{"compound": "wurtzite AlN with Fe on 25% of the cation sites", "system": "stress-free, one quasi-random Al36Fe12N48 cell", "method": "r2SCAN+rVV10", "remark": "the gap is narrow, which makes responses unsure; an electronic state is unsure", "mean Z*⊥(Al), perpendicular to c [e]": 2.66, "mean BEC of Al along c [e]": 2.79, "mean Z*⊥(Fe), perpendicular to c [e]": 2.32, "mean BEC of Fe along c [e]": 2.63, "mean Z*⊥(N), perpendicular to c [e]": -2.58, "mean BEC of N along c [e]": -2.75}
{"compound": "clean GaAs(111)B-2×2", "system": "reaction H2O(g) → OH* + H* (dissociative adsorption) at two atoms of one trimer (bare As and bare As), 1.66 nm² cell", "method": "r2SCAN+rVV10", "ZPE correction to the activation barrier, relative to the adsorbed state [eV]": -0.12, "zero-point energy correction to the transition-state energy relative to the separated reactants [eV]": -0.08, "ΔZPE_ads before reaction [eV]": 0.04}
{"compound": "bare cobalt (0001) substrate", "system": "band of the C-C stretch of CH bonded to two C (mixed with the bend of CH bonded to two C; bend of CH bonded to two C and two Co; the 3rd highest in wavenumber of 4 such; one mode per cell) at the reacting site after the step aniline → NHPh* + H* (aniline dissociates at a bond to H), 0.8 nm² supercell", "method": "rev-vdW-DF2", "remark": "the product may have lower forms", "average bond length for the stretching mode [angstrom]": 1.437}
{"compound": "a-InGaZnO4 (cooling rate 3 K/ps)", "system": "Ga atom (with a share of the trapped electrons; neighbours O at 1.83, 1.84 and 1.93 Å; nearest metal Ga at 2.35 Å; 1.66 Å from the defect) at an O vacancy holding one H (charge -1; as H on metal; the missing O was bonded to 3 Ga; nearest metals Ga at 1.7 Å, Ga at 2.0 Å, Ga at 2.2 Å, Ga at 3.0 Å and Zn at 3.3 Å)", "method": "r²SCAN", "remark": "such values missed their lab check; a learned potential made the glass; metals trap two of the electrons, and in HSE06 such forms are almost never as stable as charge +1", "gallium-71 quadrupolar coupling C_Q [MHz]": 18.5, "quadrupole asymmetry parameter η": 0.70}
{"compound": "amorphous In-Ga-Zn-O (In:Ga:Zn = 1:1:2)", "system": "Zn atom (bonded to 4 O; 3.54 Å from the defect) at an O vacancy (charge 0; the missing O was bonded to 1 In and 2 Zn; nearest metals Zn at 1.9 Å, Zn at 2.0 Å, Ga at 2.7 Å, In at 2.7 Å and Zn at 3.5 Å)", "method": "LAK on r2SCAN geometries", "remark": "such values missed their lab check; a learned potential made the glass", "C_Q (e²qQ/h) of ⁶⁷Zn [MHz]": 42.4}
{"compound": "4H-SiC", "system": "aluminum–chlorine defect pair (Al_Si–Cl_C), 4H polytype, charge -1, spin 1/2, on the hexagonal site of C and the quasi-cubic site of Si, about C1 symmetry, nucleus: C with 4 Si at 1.83 to 1.90 Å, 1.83 Å from the atom with the most spin", "method": "DD-PBE0 on HSE06 geometries", "isotropic ¹³C hyperfine coupling constant [MHz]": 26.1, "axial component b of the carbon-13 hyperfine tensor (A∥ = a + 2b) [MHz]": 2.16, "site spin magnetisation (Voronoi-cell integration) [electrons]": 0.033}
{"compound": "reaction Hf(CH3O)(MeCp)2(CH3)(NH2)* → Hf(CH3O)(MeCp)2(CH3)(NH)* + H* on Hf/N-terminated HfN(100)", "method": "harmonic transition-state theory on RPBE//rev-vdW-DF2", "remark": "DFT didn't follow the whole path", "base-10 logarithm of the forward reaction rate constant in s⁻¹ at 200 °C": 3.3, "base-10 logarithm of the forward reaction rate constant in s⁻¹ at 300 °C": 5.0, "base-10 logarithm of the forward reaction rate constant in s⁻¹ at 400 °C": 6.3, "log10 of the reverse rate coefficient in s⁻¹ per surface site at 300 °C, for unit coverages of the reacting species": 0.0}
{"compound": "acid hydrolysis of the Si–O bond in Si(OH)3-OTi(OH)3 (titanium silicate cluster model) with H3O⁺ in aqueous solution", "system": "plus 3 explicit H2O, etchant conc. 1 M, proceeding associatively on a path other than the lowest found", "method": "ωB97M-V/C-PCM//B3LYP-D4", "remark": "this method missed its lab check; the metal has fewer neighbors than in many solids, so may react far more easily than its film; the metal may hold too few waters; forms with a further bridge, which can be much lower, were left out", "maximum Gibbs energy rise from the reactants or any minimum to a later transition state at 25 °C [kJ mol⁻¹]": 59.4}
{"compound": "the reaction Ni(Cp)* → Ni* + (Cp)* on Ni/Si-terminated NiSi(111) precovered with 10.4 O per nm²", "system": "1.16 nm² cell", "method": "optB88-vdW//rev-vdW-DF2", "remark": "the same calculation in rev-vdW-DF2 missed its lab check on clean surfaces' barriers; the surface itself rearranges; the layer rearranges into a lower form than its reference; an adsorbed state may be short-lived; the layer has a lower arrangement that the search missed; the saddle has no imaginary mode on a rigid slab; counts from the reactant's rearranged layer; the top may be too high, as its layer is in a higher form than the reactant's; the search may have missed a lower arrangement of the layer; may include a further rebuilding of the surface", "ETS − EIS, with the adsorbed reactant as initial state [eV]": 0.00}
{"compound": "vacuum-separated ZrO2 (100) slab containing 6 cation planes and constructed from the non-centrosymmetric orthorhombic structure (space group Pca2_1)", "system": "polarization axis c, 1×2 in-plane supercell, no surface passivation, 2 Zr replaced by Dy plus 1 O vacancy per 51 Å², substitution in the cation layer nearest the surface", "method": "r2SCAN on r2SCAN+rVV10 geometries", "remark": "the same calculation in r2SCAN+rVV10 missed its lab check; the doped film is only metastable; the doped film is only metastable with the dopants in the middle; includes a rearrangement of a face with the dopants in the middle", "E(Dy at site) − E(Dy at mid-film), negative if favorable [eV per Dy]": -0.358}
{"compound": "HfZrO4", "space_group": "Pc", "system": "chromium dopant on a hafnium site, total magnetic moment 2 μB for q = 0 and 3 μB for q = -1", "method": "r²SCAN", "remark": "such values missed their lab check", "FWHM at 0 K of the luminescence from electron capture by a centre of charge 0 [eV]": 0.58}
{"compound": "Na adatom on Pd(100)", "method": "transition-state theory on RPBE with PBEsol's prefactor", "remark": "the same calculation in r2SCAN+rVV10 missed its lab check on barriers; the slab's magnetism may be an artefact", "rate constant k_hop(25 °C) per path, easiest direction [s⁻¹]": 7.4e+09, "rate constant k_hop(100 °C) per path, easiest direction [s⁻¹]": 2.3e+10, "rate constant k_hop(250 °C) per path, easiest direction [s⁻¹]": 8.6e+10}